{"formula": "CH₃C(CH₂)C(CH₂)CH₂ + O → CH₃C(CH)C(CH₂)CH₂ + OH reaction with all species adsorbed on Ru(101̄5)", "xc": "harmonic transition-state theory on rev-vdW-DF2", "remark": "this method missed its lab check on barriers", "log10 of the forward rate constant in s⁻¹ (200 °C, per site at unit coverages)": -4.4, "log10 of the forward rate constant in s⁻¹ (300 °C, per site at unit coverages)": -1.3, "log10 of the forward rate constant in s⁻¹ (400 °C, per site at unit coverages)": 0.8, "log10 of the backward rate constant in s⁻¹ (300 °C, per site at unit coverages)": 0.2}
{"formula": "the reaction AlH2I* → AlHI* + H* on Mo(110)", "xc": "harmonic transition-state theory on RPBE//rev-vdW-DF2", "remark": "a bond is so stretched that an adsorbate may be little more than its pieces", "log10 of the forward rate constant in s⁻¹ (200 °C)": 12.7, "log10 of the forward rate constant in s⁻¹ (300 °C)": 12.8, "log10 of the forward rate constant in s⁻¹ (400 °C)": 12.9}
{"formula": "reaction Rh(EtCp)(cod)* → Rh(EtCp)* + cod* on Rh(111)", "case": "cod: 1,5-cyclooctadiene", "xc": "harmonic transition-state theory on r2SCAN+rVV10//rev-vdW-DF2", "remark": "the same calculation in rev-vdW-DF2 missed its lab check on barriers; DFT didn't follow the whole path; the slab's lower magnetic state isn't used", "log10 of the forward rate constant in s⁻¹ (200 °C)": -2.4, "log10 of the forward rate constant in s⁻¹ (300 °C)": 0.3, "log10 of the forward rate constant in s⁻¹ (400 °C)": 2.3, "log10 of the backward rate constant in s⁻¹ (300 °C, per site at unit coverages)": -14.4, "log10 of the reaction probability per collision from the gas (300 °C)": -0.4}